r2SCAN run on Ta segregated at the Σ5 (210)[001] symmetric tilt grain boundary in bcc W, one solute atom per 0.90 nm² (remark: this method missed its lab check) finished: segregation energy from a substitutional site in bulk W (negative if bound) (most stable site) = -0.34 eV